Formula, Symmetry, Case, Method, Result
Al4YLi, "P-3m1, trigonal", -, HSE06 hybrid DFT, calculated band gap 0.00 eV
PtIrNiV, "Pmmm, orthorhombic", -, GGA-PBEsol, lowest optical phonon at the zone centre (negative if imaginary) 70.26 cm⁻¹
CsCl-type PdCa, -, -, GGA-PBEsol, volume 20.9 Å³/atom
HfRb2IBr5, "I4mm, tetragonal", -, r2SCAN meta-GGA, mean electronic relative permittivity 3.248; long-wavelength refractive index (mean over directions) 1.802; birefringence (extraordinary less ordinary index) 0.034
Mg3Hf2ZrO9, Cmmm, -, HISS+SOC, calculated smallest direct gap 3.306 eV
AlNaS2, "R-3m, rhombohedral", -, r2SCAN meta-GGA, mean electron mass 0.42 m_e
TiMgN2, "R-3m, rhombohedral", -, r2SCAN meta-GGA, energy of formation -1.62 eV/atom
Zn3Cd2S2Te3, "R3m, rhombohedral", +0.8% isotropic strain within the (0001) plane, Stillinger-Weber (force field), volume 27.0 Å³/atom